Relaxed structures from a DFT study of a Ge dangling bond (backed by three O) near the interface of GeO2 on Ge(001)

They can include metastable forms and reference structures, such as a clean host or a free molecule. Learned potentials proposed many of the starting structures, and made any amorphous part.

A reaction's end (Ge124H9NO63), relaxed in r2SCAN:
197
Lattice="11.3532 0 0 0 11.3532 0 0.4811 -0.3806 28.5721" pbc="T T T"
O 8.007 2.332 0.124
O 5.061 4.796 0.108
H 4.371 9.288 0.065
O 5.865 0.579 0.59
O 3.16 2.844 0.814
O 8.56 8.251 0.803
H 11.203 5.553 1.131
Ge 2.033 7.448 1.268
Ge 9.796 9.448 1.307
Ge 7.188 1.44 1.416
Ge 1.948 1.679 1.421
Ge 4.282 4.039 1.513
Ge 3.858 9.189 1.483
Ge 10.232 4.466 1.587
Ge 7.43 7.149 1.695
Ge 8.643 11.216 2.631
Ge 2.954 5.659 2.74
Ge 0.203 8.385 2.677
Ge 3.03 11.199 2.691
Ge 0.189 2.788 2.768
Ge 5.857 2.804 2.907
Ge 5.723 8.399 2.881
Ge 8.724 5.632 3.063
Ge 10.081 1.288 4.094
Ge 4.444 1.256 4.192
Ge 1.569 4.223 4.203
Ge 1.521 9.89 4.151
Ge 7.204 9.898 4.166
Ge 7.25 4.184 4.342
Ge 4.398 6.926 4.285
Ge 10.209 7.067 4.301
Ge 3.005 2.739 5.562
Ge 8.706 2.699 5.611
Ge 2.957 8.433 5.587
Ge 8.673 8.489 5.585
Ge 0.114 11.27 5.594
Ge 0.203 5.593 5.698
Ge 5.808 5.565 5.73
Ge 5.852 11.269 5.665
Ge 1.56 1.34 6.986
Ge 10.104 4.144 7.04
Ge 7.271 7.044 7.02
Ge 4.404 9.826 7.022
Ge 7.281 1.321 7.068
Ge 4.394 4.114 7.081
Ge 1.605 7.017 7.085
Ge 10.067 9.867 7.056
Ge 2.978 -0.087 8.4
Ge 8.668 5.59 8.413
Ge 8.672 -0.09 8.505
Ge 0.172 2.734 8.454
Ge 5.845 2.722 8.474
Ge 3.005 5.572 8.494
Ge 5.837 8.424 8.453
Ge 11.493 8.421 8.455
Ge 7.263 4.184 9.845
Ge 1.588 9.839 9.836
Ge 4.39 1.301 9.852
Ge 10.119 1.324 9.896
Ge 1.574 4.141 9.899
Ge 4.449 6.99 9.89
Ge 10.071 6.984 9.864
Ge 7.236 9.834 9.903
Ge 0.193 -0.126 11.28
Ge 5.769 -0.115 11.287
Ge 3.012 2.717 11.307
Ge 8.695 2.792 11.253
Ge 5.847 5.55 11.303
Ge 11.487 5.565 11.281
Ge 3.014 8.437 11.262
Ge 8.657 8.392 11.301
Ge 7.191 1.397 12.575
Ge 1.585 7 12.632
Ge 1.623 1.253 12.721
Ge 4.418 4.149 12.74
Ge 10.098 4.159 12.745
Ge 7.235 6.968 12.732
Ge 10.125 9.806 12.682
Ge 4.379 9.831 12.77
Ge 8.616 -0.038 13.877
Ge 11.563 2.68 14.081
Ge 2.958 5.596 14.085
Ge 5.776 8.362 14.147
Ge 11.581 8.372 14.117
Ge 5.842 2.717 14.15
Ge 8.676 5.594 14.165
Ge 2.988 -0.125 14.275
Ge 7.309 9.856 15.306
Ge 10.059 1.234 15.359
Ge 1.623 4.106 15.492
Ge 7.258 4.154 15.569
Ge 10.186 6.949 15.561
Ge 4.27 7.008 15.615
Ge 4.516 1.252 15.658
Ge 1.558 9.752 15.715
Ge 9.161 8.927 16.552
Ge 10.889 10.742 16.691
Ge 8.942 2.859 16.78
Ge 3.325 3.019 16.922
Ge 11.351 5.246 16.896
Ge 5.634 5.445 16.879
Ge 6.021 11.111 16.902
O 10.086 4.082 17.308
Ge 2.946 8.375 17.281
O 4.489 4.234 17.516
H 6.905 0.605 17.815
H 0.583 5.586 18.245
O 6.361 6.434 18.171
O 8.392 8.781 18.155
O 10.838 0.134 18.308
O 8.47 2.137 18.332
O 2.506 2.455 18.389
Ge 4.695 9.705 18.39
O 2.093 7.373 18.553
O 10.668 7.442 19.321
O 3.953 11.066 19.252
O 6.761 3.909 19.546
Ge 9.198 8.368 19.648
O 5.507 8.734 19.644
Ge 6.354 7.207 19.745
O 1.118 9.668 19.65
Ge 8.262 3.014 19.823
Ge 0.955 7.934 19.781
Ge 11.104 10.75 19.862
Ge 2.614 2.941 20.066
O 9.659 3.984 20.189
O 3.851 4.157 20.256
O 7.96 7.445 20.443
O 1.136 3.74 20.5
O 9.723 9.83 20.454
Ge 5.509 4.395 20.695
Ge 3.994 0.207 20.916
O 11.566 0.696 20.887
O 5.638 6.122 20.931
O 2.909 1.555 21.078
O 8.042 1.901 21.148
O 5.628 0.664 21.337
Ge 10.964 3.81 21.343
O 1.249 7.482 21.443
O 3.536 10.207 21.906
Ge 6.576 1.908 22.104
O 5.869 3.512 22.161
O 10.906 5.31 22.203
Ge 11.228 0.948 22.591
O 10.658 2.607 22.559
O 5.728 8.389 22.561
Ge 0.451 6.662 22.784
O 10.148 -0.275 23.116
Ge 4.476 9.482 23.181
O 1.308 0.91 23.612
O 3.38 2.825 23.618
O 10.491 7.521 23.616
O 7.75 6.403 23.736
O 6.969 1.567 23.751
Ge 6.161 7.16 23.76
O 1.756 6.22 23.874
O 4.726 6.121 23.96
H 3.896 3.505 24.066
O 3.279 8.605 24.11
O 5.1 10.795 24.155
Ge 2.062 2.166 24.548
Ge 3.233 6.912 24.537
Ge 6.633 0.106 24.634
Ge 9.283 6.727 24.632
O 8.038 10.438 24.616
Ge 9.683 -0.22 24.89
O 0.924 3.453 24.866
H 9.976 1.274 25.047
O 10.057 5.254 25.184
O 6.069 8.245 25.151
O 10.777 9.836 25.409
O 2.754 1.425 25.977
Ge 11.253 4.267 25.998
O 8.768 7.696 26.03
O 6.414 0.692 26.286
O 3.141 6.652 26.27
Ge 7.105 8.028 26.519
O 1.887 9.982 26.661
O 0.473 7.603 26.793
Ge 11.626 9.331 26.813
N 9.14 -0.032 26.946
O 10.361 3.019 26.871
H 8.483 0.736 27.026
Ge 2.645 0.123 27.108
O 0.94 5.013 27.213
O 6.369 6.662 27.309
H 8.701 10.483 27.315
Ge 1.775 6.565 27.392
H 9.929 0.194 27.54
O 6.901 9.48 27.488
O 8.199 4.55 27.643
O 4.208 10.878 27.61
Ge 5.936 10.977 27.573
Ge 9.383 3.417 28.283
O 10.909 9.768 28.373
O 1.725 0.707 28.485
Ge 6.942 5.473 28.465

A reaction's end (Ge124H9NO63), relaxed in r2SCAN:
197
Lattice="11.3532 0 0 0 11.3532 0 0.4811 -0.3806 28.5721" pbc="T T T"
O 5.116 4.765 0.118
H 4.354 9.357 0.087
O 7.71 2.78 0.274
O 5.715 0.594 0.504
O 3.168 2.85 0.81
O 8.598 8.297 0.826
Ge 7.285 1.264 1.129
H 11.287 5.565 1.18
Ge 2.067 7.428 1.284
Ge 1.977 1.683 1.441
Ge 9.855 9.438 1.423
Ge 4.376 3.962 1.528
Ge 3.867 9.207 1.511
Ge 10.274 4.488 1.563
Ge 7.458 7.175 1.695
Ge 3.021 5.613 2.723
Ge 0.244 8.33 2.731
Ge 3.033 11.201 2.731
Ge 8.658 11.216 2.677
Ge 5.96 2.616 2.802
Ge 0.196 2.792 2.765
Ge 5.744 8.409 2.891
Ge 8.731 5.614 3.046
Ge 10.088 1.307 4.114
Ge 4.463 1.27 4.198
Ge 1.584 4.23 4.197
Ge 1.525 9.883 4.177
Ge 7.202 9.909 4.194
Ge 7.225 4.126 4.265
Ge 4.406 6.928 4.282
Ge 10.199 7.037 4.322
Ge 3.008 2.738 5.561
Ge 8.699 2.72 5.607
Ge 2.971 8.432 5.6
Ge 8.674 8.484 5.596
Ge 0.114 11.273 5.607
Ge 5.824 5.537 5.69
Ge 0.21 5.581 5.709
Ge 5.842 11.275 5.685
Ge 1.566 1.343 6.994
Ge 10.105 4.138 7.048
Ge 7.266 7.024 7.011
Ge 4.41 9.823 7.04
Ge 7.286 1.329 7.069
Ge 4.399 4.119 7.072
Ge 1.608 7.017 7.089
Ge 10.066 9.868 7.064
Ge 2.98 -0.086 8.41
Ge 8.671 5.591 8.417
Ge 8.671 -0.084 8.51
Ge 0.171 2.731 8.463
Ge 5.846 2.729 8.473
Ge 3.011 5.573 8.494
Ge 0.144 8.424 8.46
Ge 5.841 8.411 8.456
Ge 7.261 4.191 9.849
Ge 1.586 9.846 9.845
Ge 4.393 1.309 9.855
Ge 10.116 1.328 9.906
Ge 1.574 4.146 9.9
Ge 4.446 6.993 9.899
Ge 10.07 6.99 9.868
Ge 7.234 9.835 9.902
Ge 0.19 -0.121 11.29
Ge 5.768 -0.109 11.289
Ge 3.011 2.724 11.309
Ge 8.693 2.802 11.261
Ge 5.845 5.556 11.31
Ge 11.488 5.573 11.285
Ge 3.012 8.445 11.271
Ge 8.657 8.4 11.304
Ge 7.188 1.405 12.582
Ge 1.579 7.013 12.644
Ge 1.621 1.263 12.726
Ge 4.412 4.158 12.744
Ge 7.232 6.979 12.736
Ge 10.119 9.813 12.689
Ge 10.096 4.172 12.751
Ge 4.376 9.842 12.777
Ge 8.614 -0.028 13.884
Ge 11.564 2.694 14.085
Ge 2.955 5.608 14.092
Ge 11.569 8.384 14.131
Ge 5.833 2.727 14.156
Ge 8.674 5.612 14.172
Ge 5.776 8.376 14.153
Ge 2.983 -0.114 14.282
Ge 7.303 9.873 15.316
Ge 10.058 1.248 15.361
Ge 1.614 4.126 15.501
Ge 7.247 4.174 15.567
Ge 4.268 7.022 15.622
Ge 10.171 6.97 15.584
Ge 4.504 1.268 15.668
Ge 1.546 9.769 15.724
Ge 9.155 8.96 16.573
Ge 10.888 10.772 16.716
Ge 8.929 2.874 16.765
Ge 3.317 3.043 16.929
Ge 11.336 5.257 16.908
Ge 5.632 5.464 16.893
Ge 6.006 11.123 16.91
O 10.074 4.088 17.316
Ge 2.929 8.379 17.279
O 4.49 4.249 17.527
H 6.881 0.606 17.841
O 6.364 6.437 18.202
O 8.381 8.857 18.183
O 10.84 0.167 18.343
O 8.45 2.134 18.311
H 0.56 5.583 18.265
O 2.493 2.502 18.409
Ge 4.668 9.716 18.385
O 2.079 7.367 18.554
O 3.921 11.082 19.246
O 10.641 7.477 19.305
O 6.751 3.908 19.544
O 5.474 8.747 19.648
O 1.126 9.671 19.627
Ge 9.188 8.42 19.664
Ge 8.247 3.001 19.804
Ge 6.349 7.239 19.76
Ge 0.935 7.939 19.767
Ge 11.133 10.763 19.879
Ge 2.625 2.997 20.077
O 9.655 3.955 20.172
O 3.848 4.227 20.264
O 7.948 7.508 20.466
O 9.753 9.857 20.503
O 1.143 3.77 20.555
Ge 5.515 4.416 20.698
Ge 3.967 0.222 20.907
O 11.659 0.669 20.933
O 5.682 6.136 20.969
O 2.953 1.621 21.096
O 8.025 1.882 21.127
O 5.612 0.625 21.35
Ge 10.944 3.833 21.342
O 1.183 7.514 21.446
O 3.447 10.245 21.904
Ge 6.557 1.895 22.077
O 5.861 3.5 22.148
O 10.819 5.346 22.165
O 5.622 8.409 22.52
Ge 11.375 1.019 22.618
O 10.655 2.609 22.556
Ge 11.708 6.698 22.772
O 10.347 -0.254 23.207
Ge 4.376 9.488 23.168
O 1.433 1.035 23.642
O 3.388 3.04 23.61
O 7.646 6.386 23.621
O 10.379 7.561 23.588
O 6.961 1.537 23.722
Ge 6.052 7.132 23.669
O 4.605 6.103 23.863
O 1.64 6.245 23.874
H 3.912 3.736 24.024
O 3.183 8.607 24.096
O 5.013 10.796 24.148
Ge 3.142 6.906 24.509
O 7.943 10.368 24.468
Ge 6.559 0.085 24.591
Ge 2.126 2.34 24.578
Ge 9.158 6.702 24.555
Ge 9.558 -0.314 24.766
O 0.881 3.524 24.857
O 9.985 5.237 25.036
O 5.946 8.171 25.095
H 9.527 1.069 25.401
O 10.226 9.832 25.832
O 2.839 1.663 26.026
Ge 11.167 4.33 25.957
O 8.617 7.58 25.984
O 3.097 6.597 26.233
O 6.443 0.634 26.254
O 1.528 10.458 26.298
Ge 6.972 7.968 26.474
O 0.594 7.798 26.711
O 10.287 3.063 26.821
Ge 11.56 9.477 26.88
Ge 2.595 0.267 27.03
O 0.764 5.158 27.186
H 8.501 0.625 27.263
O 4.091 10.758 27.346
Ge 1.745 6.628 27.386
O 6.229 6.673 27.356
O 6.816 9.455 27.389
Ge 5.818 10.928 27.503
O 8.295 4.793 27.593
H 8.564 10.424 27.813
N 8.789 0.039 28.041
H 9.797 0.1 28.155
Ge 9.364 3.559 28.258
O 1.759 0.712 28.496
Ge 6.936 5.511 28.472
O 11.079 9.81 28.539

A reaction's end (Ge124H9NO63), relaxed in r2SCAN:
197
Lattice="11.3532 0 0 0 11.3532 0 0.4811 -0.3806 28.5721" pbc="T T T"
O 1.509 0.717 0.056
O 4.953 4.825 0.124
H 4.237 9.45 0.087
O 5.748 0.609 0.472
O 3.123 2.818 0.831
O 8.572 8.193 0.802
H 11.116 5.461 1.038
Ge 7.15 1.369 1.284
Ge 2.01 7.475 1.292
Ge 9.746 9.436 1.349
Ge 1.995 1.605 1.49
Ge 4.232 4.025 1.531
Ge 3.826 9.224 1.524
Ge 10.161 4.405 1.594
Ge 7.414 7.114 1.677
Ge 8.558 11.187 2.628
Ge 0.157 2.735 2.739
Ge 2.906 5.649 2.748
Ge 0.174 8.39 2.701
Ge 5.874 2.776 2.836
Ge 3.041 11.187 2.823
Ge 5.706 8.376 2.861
Ge 8.703 5.619 3.075
Ge 10.035 1.258 4.077
Ge 4.488 1.264 4.224
Ge 1.525 4.188 4.191
Ge 1.488 9.869 4.203
Ge 7.167 9.866 4.182
Ge 7.226 4.156 4.326
Ge 4.368 6.915 4.276
Ge 10.195 7.051 4.311
Ge 2.998 2.736 5.556
Ge 8.684 2.682 5.606
Ge 2.94 8.412 5.607
Ge 8.655 8.47 5.593
Ge 11.423 11.262 5.607
Ge 5.783 5.546 5.714
Ge 0.18 5.566 5.702
Ge 5.853 11.251 5.697
Ge 1.541 1.335 6.977
Ge 10.077 4.128 7.043
Ge 7.245 7.025 7.016
Ge 4.382 9.817 7.035
Ge 7.278 1.31 7.086
Ge 4.372 4.111 7.084
Ge 1.585 6.992 7.091
Ge 10.039 9.854 7.071
Ge 2.953 -0.092 8.403
Ge 8.646 5.58 8.415
Ge 8.661 -0.097 8.525
Ge 0.157 2.728 8.454
Ge 5.828 2.715 8.474
Ge 2.989 5.563 8.506
Ge 5.82 8.413 8.456
Ge 11.476 8.409 8.457
Ge 7.243 4.179 9.85
Ge 1.569 9.833 9.84
Ge 4.371 1.297 9.852
Ge 10.11 1.321 9.905
Ge 1.555 4.135 9.904
Ge 4.432 6.986 9.898
Ge 10.051 6.976 9.865
Ge 7.216 9.827 9.909
Ge 5.752 -0.115 11.29
Ge 11.535 -0.129 11.287
Ge 2.997 2.714 11.309
Ge 8.683 2.794 11.257
Ge 5.832 5.548 11.309
Ge 11.471 5.564 11.285
Ge 2.999 8.438 11.267
Ge 8.642 8.389 11.303
Ge 7.177 1.4 12.578
Ge 1.568 7.003 12.637
Ge 1.612 1.252 12.727
Ge 4.4 4.15 12.742
Ge 7.222 6.968 12.736
Ge 10.109 9.805 12.683
Ge 10.084 4.163 12.751
Ge 4.365 9.833 12.775
Ge 8.606 -0.033 13.878
Ge 11.555 2.686 14.083
Ge 2.945 5.601 14.088
Ge 11.564 8.378 14.121
Ge 5.826 2.723 14.153
Ge 8.667 5.604 14.172
Ge 5.767 8.368 14.15
Ge 2.977 -0.123 14.28
Ge 7.3 9.865 15.308
Ge 10.051 1.24 15.358
Ge 1.609 4.117 15.498
Ge 7.241 4.168 15.567
Ge 4.259 7.015 15.616
Ge 10.171 6.965 15.575
Ge 4.502 1.258 15.662
Ge 1.542 9.758 15.716
Ge 9.155 8.954 16.562
Ge 10.891 10.766 16.711
Ge 8.925 2.868 16.763
Ge 3.317 3.031 16.921
Ge 11.334 5.255 16.904
Ge 5.629 5.465 16.889
Ge 6.007 11.116 16.904
O 10.058 4.098 17.299
Ge 2.925 8.373 17.276
O 4.495 4.235 17.51
H 6.885 0.604 17.828
O 6.34 6.461 18.189
O 8.373 8.823 18.162
O 10.89 0.172 18.327
O 8.466 2.142 18.318
H 0.554 5.576 18.263
O 2.498 2.491 18.401
Ge 4.665 9.715 18.381
O 2.072 7.358 18.54
O 3.911 11.093 19.215
O 10.642 7.469 19.317
O 6.79 3.944 19.54
O 1.136 9.655 19.639
Ge 9.192 8.425 19.65
O 5.473 8.759 19.652
Ge 8.281 3.027 19.804
Ge 6.348 7.248 19.758
Ge 0.94 7.926 19.77
Ge 11.16 10.777 19.876
Ge 2.645 2.997 20.066
O 9.692 3.975 20.179
O 3.872 4.227 20.229
O 9.744 9.887 20.442
O 1.173 3.785 20.544
O 7.95 7.518 20.458
Ge 5.531 4.425 20.686
Ge 3.991 0.232 20.877
O 0.36 0.69 20.905
O 5.674 6.144 20.955
O 2.996 1.639 21.1
O 8.052 1.909 21.123
O 5.648 0.635 21.271
Ge 10.982 3.806 21.35
O 1.218 7.466 21.434
O 3.496 10.233 21.854
Ge 6.567 1.894 22.047
O 5.859 3.494 22.13
O 10.885 5.291 22.237
O 10.675 2.56 22.529
Ge 11.396 0.964 22.618
O 5.688 8.412 22.554
Ge 0.416 6.67 22.787
O 10.462 10.898 23.02
Ge 4.426 9.51 23.136
O 1.462 0.987 23.635
O 10.447 7.541 23.605
O 6.998 1.521 23.68
O 7.704 6.413 23.689
O 3.473 2.882 23.777
Ge 6.126 7.193 23.76
O 1.712 6.267 23.901
O 4.681 6.165 23.97
O 3.23 8.652 24.076
O 5.071 10.837 24.075
H 3.939 3.613 24.2
O 7.987 10.269 24.251
Ge 6.657 0.028 24.521
H 9.081 1.885 24.547
Ge 3.194 6.97 24.543
Ge 9.234 6.706 24.598
Ge 9.618 10.903 24.561
Ge 2.103 2.255 24.651
O 0.935 3.533 24.87
N 9.738 1.275 25.019
O 10.031 5.236 25.116
O 6.071 8.264 25.165
O 10.287 9.823 25.734
H 9.768 1.504 26
Ge 11.259 4.355 25.999
O 8.729 7.569 26.047
O 6.651 0.536 26.194
O 2.65 1.578 26.172
O 3.122 6.772 26.282
O 1.659 10.206 26.387
Ge 7.092 7.973 26.54
O 0.463 7.729 26.806
O 10.396 3.146 26.925
Ge 11.518 9.444 26.878
Ge 2.694 0.083 27.055
O 0.934 5.133 27.193
O 4.284 10.708 27.163
O 6.33 6.593 27.279
H 11.198 1.071 27.355
Ge 1.756 6.682 27.405
O 6.939 9.395 27.544
Ge 5.999 10.892 27.46
O 8.064 4.383 27.676
H 10.853 0.557 27.762
Ge 9.315 3.315 28.299
O 8.584 1.718 28.548
Ge 6.884 5.425 28.464
O 10.918 9.816 28.483

A reaction's end (Ge124H9NO63), relaxed in r2SCAN:
197
Lattice="11.3532 0 0 0 11.3532 0 0.4811 -0.3806 28.5721" pbc="T T T"
O 5.117 4.764 0.118
H 4.356 9.357 0.088
O 7.713 2.78 0.276
O 5.715 0.594 0.504
O 3.167 2.85 0.81
O 8.597 8.298 0.825
Ge 7.285 1.264 1.129
H 11.288 5.565 1.18
Ge 2.068 7.428 1.284
Ge 1.977 1.683 1.441
Ge 9.855 9.438 1.422
Ge 4.377 3.961 1.527
Ge 3.867 9.207 1.511
Ge 10.275 4.488 1.562
Ge 7.458 7.175 1.694
Ge 3.022 5.613 2.723
Ge 0.244 8.33 2.73
Ge 3.033 11.201 2.731
Ge 8.658 11.216 2.676
Ge 5.96 2.615 2.802
Ge 0.196 2.792 2.765
Ge 5.744 8.409 2.891
Ge 8.731 5.614 3.045
Ge 10.088 1.307 4.113
Ge 4.463 1.27 4.199
Ge 1.585 4.23 4.197
Ge 1.525 9.883 4.176
Ge 7.202 9.909 4.194
Ge 7.225 4.126 4.264
Ge 4.406 6.928 4.282
Ge 10.199 7.036 4.322
Ge 3.008 2.738 5.561
Ge 8.699 2.72 5.606
Ge 2.97 8.432 5.6
Ge 8.674 8.484 5.596
Ge 0.114 11.273 5.607
Ge 5.824 5.537 5.69
Ge 0.21 5.581 5.708
Ge 5.842 11.275 5.685
Ge 1.567 1.343 6.994
Ge 10.105 4.138 7.048
Ge 7.267 7.023 7.01
Ge 4.41 9.822 7.04
Ge 7.286 1.329 7.069
Ge 4.4 4.119 7.072
Ge 1.609 7.017 7.089
Ge 10.066 9.868 7.064
Ge 2.98 -0.086 8.41
Ge 8.672 5.591 8.416
Ge 8.671 -0.084 8.509
Ge 0.171 2.73 8.463
Ge 5.847 2.729 8.473
Ge 3.011 5.573 8.494
Ge 0.144 8.424 8.46
Ge 5.842 8.411 8.455
Ge 7.262 4.191 9.849
Ge 1.586 9.846 9.845
Ge 4.393 1.309 9.855
Ge 10.116 1.328 9.906
Ge 1.574 4.146 9.9
Ge 4.446 6.993 9.899
Ge 10.07 6.99 9.868
Ge 7.235 9.835 9.902
Ge 0.19 -0.12 11.29
Ge 5.769 -0.109 11.289
Ge 3.012 2.724 11.309
Ge 8.693 2.802 11.261
Ge 5.846 5.556 11.31
Ge 11.488 5.573 11.285
Ge 3.012 8.445 11.271
Ge 8.657 8.4 11.304
Ge 7.189 1.405 12.582
Ge 1.579 7.013 12.644
Ge 1.621 1.263 12.726
Ge 4.413 4.158 12.744
Ge 7.233 6.979 12.736
Ge 10.12 9.813 12.689
Ge 10.097 4.172 12.751
Ge 4.376 9.842 12.777
Ge 8.614 -0.028 13.884
Ge 11.564 2.694 14.085
Ge 2.956 5.608 14.092
Ge 11.57 8.384 14.131
Ge 5.834 2.727 14.156
Ge 8.674 5.612 14.172
Ge 5.776 8.376 14.153
Ge 2.984 -0.114 14.282
Ge 7.304 9.873 15.316
Ge 10.058 1.248 15.362
Ge 1.615 4.126 15.5
Ge 7.248 4.174 15.568
Ge 4.268 7.022 15.622
Ge 10.172 6.969 15.584
Ge 4.505 1.268 15.668
Ge 1.546 9.769 15.724
Ge 9.155 8.959 16.573
Ge 10.888 10.772 16.716
Ge 8.93 2.874 16.766
Ge 3.318 3.043 16.929
Ge 11.337 5.257 16.908
Ge 5.632 5.464 16.893
Ge 6.006 11.123 16.91
O 10.076 4.087 17.317
Ge 2.929 8.38 17.279
O 4.489 4.25 17.528
H 6.882 0.606 17.84
O 6.364 6.436 18.202
O 8.381 8.856 18.183
O 10.84 0.167 18.343
O 8.45 2.134 18.312
H 0.563 5.583 18.265
O 2.492 2.502 18.408
Ge 4.668 9.717 18.385
O 2.08 7.37 18.556
O 3.921 11.083 19.246
O 10.641 7.479 19.306
O 6.75 3.906 19.544
O 5.474 8.747 19.648
O 1.126 9.673 19.63
Ge 9.188 8.42 19.665
Ge 8.246 3 19.804
Ge 6.349 7.239 19.76
Ge 0.935 7.941 19.768
Ge 11.131 10.765 19.88
Ge 2.623 2.996 20.077
O 9.653 3.955 20.173
O 3.848 4.226 20.265
O 7.948 7.508 20.466
O 9.751 9.858 20.503
O 1.141 3.77 20.554
Ge 5.514 4.416 20.698
Ge 3.966 0.222 20.907
O 11.654 0.673 20.933
O 5.681 6.136 20.968
O 2.95 1.619 21.095
O 8.025 1.882 21.128
Ge 10.943 3.834 21.342
O 5.611 0.627 21.35
O 1.184 7.516 21.448
O 3.447 10.245 21.903
Ge 6.557 1.895 22.078
O 5.862 3.501 22.149
O 10.82 5.349 22.162
O 5.622 8.409 22.52
Ge 11.372 1.021 22.619
O 10.654 2.612 22.558
Ge 11.708 6.699 22.772
O 10.344 -0.251 23.207
Ge 4.376 9.488 23.168
O 1.43 1.035 23.642
O 3.39 3.036 23.61
O 7.646 6.386 23.621
O 10.379 7.562 23.589
O 6.961 1.536 23.722
Ge 6.052 7.132 23.669
O 4.604 6.103 23.863
O 1.64 6.245 23.874
H 3.912 3.735 24.023
O 3.183 8.607 24.096
O 5.011 10.796 24.147
Ge 3.142 6.906 24.509
O 7.941 10.367 24.468
Ge 6.558 0.084 24.591
Ge 2.126 2.339 24.578
Ge 9.158 6.702 24.555
Ge 9.555 -0.314 24.766
O 0.885 3.527 24.858
O 9.987 5.237 25.035
O 5.946 8.17 25.095
H 9.523 1.067 25.404
O 10.226 9.831 25.831
O 2.839 1.661 26.026
Ge 11.167 4.331 25.956
O 8.617 7.579 25.984
O 3.097 6.597 26.233
O 6.442 0.634 26.254
O 1.528 10.457 26.298
Ge 6.972 7.967 26.474
O 0.594 7.798 26.711
O 10.288 3.063 26.82
Ge 11.56 9.477 26.88
Ge 2.595 0.266 27.03
O 0.763 5.159 27.187
H 8.5 0.623 27.261
O 4.091 10.757 27.347
Ge 1.745 6.628 27.386
O 6.228 6.672 27.356
O 6.815 9.455 27.39
Ge 5.818 10.927 27.503
O 8.294 4.792 27.593
H 8.562 10.423 27.813
N 8.788 0.038 28.04
H 9.797 0.097 28.153
Ge 9.365 3.559 28.258
O 1.759 0.712 28.496
Ge 6.936 5.51 28.471
O 11.078 9.81 28.538
